An N atom (bonded to 1 N at 1.51 Å and 2 Si at 1.72 to 1.82 Å; 2.6 Å from the defect's centre; 3.5 Å into the amorphous Si3N4 from the interface) at interstitial O (charge 0; 2.4 Å into the amorphous Si3N4 from the interface) in a stack of SiO2/Si3N4 interface was studied in PBEsol ΔSCF on HSE06 geometries (remark: atoms' shifts narrowly missed their lab check; one small model of the interface; atoms move off their sites), where its core-level N 1s binding-energy shift (relative to the mean line inside the amorphous Si3N4 without the defect) equals 1.24 eV, its initial-state part of the N 1s shift (relative to the mean line inside the amorphous Si3N4 without the defect) equals 1.27 eV and its final-state (screening) part of the N 1s shift (relative to the mean line inside the amorphous Si3N4 without the defect) equals -0.03 eV.
Within DFT-HSE06, Ba on Hf's site next to W on Hf's site in monoclinic HfO2 (P21/c) (charge -1, spin 1/2, about C1 symmetry, nucleus: O with 1 W at 2.11 Å and 3 Hf at 2.20 to 2.30 Å, 2.11 Å from the atom with the most spin) (remark: the sign means little, as η is near 1) is found to have a quadrupole coupling eQVzz/h of ¹⁷O of -1.56 MHz and a field-gradient asymmetry η of 0.90.
[Ru(H2PO4)2(H2O)4]⁺(aq) = [Ru(H2PO4)2(OH)(H2O)3](aq) + H⁺(aq) (ligand, in any protonation state: phosphate) was studied in PBE0-D3(BJ)/SMD//B3LYP-D4 with no outer waters and a literature proton hydration energy (remark: the same calculation in ωB97M-V/SMD missed its lab check; the method's mean absolute error on like measurements is 4.1 log units), where its pKa at 25 °C equals 1.9.
Within DFT-HSE06, an Au_i center in YAG (YAG) (Ia-3d, cubic) is found to have a distance from the Au atom to its nearest neighbour, O (charge +3) of 1.90 Å, a distance from the Au atom to its nearest neighbour, O (charge +1) of 1.95 Å and a distance from the Au atom to its nearest neighbour, O (charge -1) of 2.37 Å.
Within DFT-r2SCAN, interstitial C (C_i) diffusion in MoN (molybdenum mononitride) (Pnma, orthorhombic) (in its stable configuration C displaces N and occupies its site, at the highest-energy transition state for 3D diffusion, C coordinated by 2 N and 3 Mo) is found to have a Bader charge of C of -0.56 e and a Bader volume of C of 7.1 Å³.
The band of the antisymmetric C-H stretch of CH3 bonded to Ga (2 modes per cell) at the reacting site after the step AlMe2* → AlMe* + Me* (earlier: AlMe3 monomer dissociates at its bond to Me) on uncovered amorphous InGaZnO4 (in-plane cell area of 1.2 nm²) was studied in DFT-PBEsol (remark: one small patch, and a learned potential made the glass; the product may have lower forms), where its mean length of the stretching bonds equals 1.101 Å.
The (Ge_C + S_C) complex in cubic diamond (carbon) (charge -1, spin 1/2, about Cs symmetry, nucleus: C with 4 C at 1.53 to 1.55 Å, 2.36 Å from the atom with the most spin, mean of 2 alike) was studied in r2SCAN on HSE06 geometries (remark: in a test radical the isotropic part was over 25% off the all-electron value), where its isotropic ¹³C hyperfine coupling a equals 26.8 MHz and its axial ¹³C hyperfine coupling b (A∥ = a + 2b) equals 1.21 MHz.
Within PBE0-D3(BJ)/SMD//B3LYP-D4, H2O2-driven scission of the Hf–O bond of Hf(OH)3–OAl(OH)2(H2O), a cluster model of doped or mixed HfO2, in aqueous solution without O–O scission (extra explicit waters: 3, etchant: 1 M, path: new group binds to the metal first) (remark: this method missed its lab check; the metal has fewer neighbors than in many solids, so may react far more easily than its film; the metal may hold too few waters; ωB97M-V's barriers on metals are below measured ones; forms with a further bridge, which can be much lower, were left out) is found to have a log10 of the Eyring rate per bond in s⁻¹ (25 °C, 1 mol/L of etchant) of 5.8.
Within DFT-r2SCAN, As substituting for Si at the Σ3 (111)[1-10] symmetric tilt grain boundary in diamond-cubic Si (substituting on the most open Si site, charge +1, one solute atom per 1.16 nm²) (remark: not checked against measurements; no finite-size charge correction) is found to have a segregation energy from a substitutional site in bulk Si (negative if bound) of -0.02 eV.
Within r2SCAN+rVV10, a single Al adatom on Cu(110) under 1.5% of biaxial tension is found to have an energy change on exchange with a surface atom of -0.273 eV.
An O atom (bonded to 3 In; 2.96 Å from the defect) at an O vacancy (charge 0; the missing O was bonded to 3 In; nearest metals In at 1.6 Å, In at 1.9 Å, In at 2.1 Å, In at 3.6 Å and In at 3.6 Å) in amorphous In-Zn oxide (In:Zn = 5:1) was studied in DFT-r2SCAN (remark: not checked against measurements; a learned potential made the glass; with the core hole its sign may differ), where its initial-state O 1s binding-energy shift (relative to its element's mean in the defect-free film) equals -0.58 eV and its initial-state O 1s binding-energy shift (relative to the same atom without the defect) equals 0.17 eV.
Within transition-state theory on PBEsol with r2SCAN+rVV10's prefactor, a single tantalum adatom at an A-type step, with its square microfacet, on Ir(111) (remark: the same calculation in r2SCAN+rVV10 missed its lab check on barriers; the prefactor is assumed, and may be tenfold off) is found to have a rate per path of descending the step by exchange (25 °C) of 3.3 s⁻¹, a rate per path of descending the step by exchange (100 °C) of 810 s⁻¹, a rate per path of descending the step by exchange (250 °C) of 430000 s⁻¹ and a rate per path of descending the step by exchange (400 °C) of 1.4e+07 s⁻¹.